First-principles data

## ScTlGeBr₆(11-20) slab (space group P312, No. 149), 14.0 Å thick
LDA results
E_vac − E_CBM: 4.00 eV

## Bi₂Sb₂S₃Te₃, V_Te⁰ defect (6-fold site) in a sheet, simulation box of 20 atoms
HSE results
E_vac − E_CBM: 4.61 eV